{"formula": "a layer of atomic F on the Si-terminated Mo3Si(110) surface", "case": "4.4 F atoms/nm²", "xc": "RPBE on rescaled rev-vdW-DF2 geometries", "remark": "the same calculation in rev-vdW-DF2 missed its lab check on pure metals", "mean adsorption energy per F atom (F taken from gaseous HF minus ½ H2, negative if exothermic) [eV]": -0.96}
{"formula": "a layer of atomic F on the Mo(111) surface", "case": "5.8 F atoms/nm²", "xc": "rev-vdW-DF2", "remark": "this method missed its lab check on pure metals; metastable, as a structure with another adatom moved lies lower", "mean adsorption energy per F atom (F taken from gaseous HF minus ½ H2, negative if exothermic) [eV]": -1.58}